DFT results

At the DFT-r2SCAN level, lattice diffusion of Ge in Ir (remark: this method missed its lab check) shows a vacancy-mediated migration barrier of substitutional Ge on Ir sites, as an Ge–vacancy pair of 2.17 eV.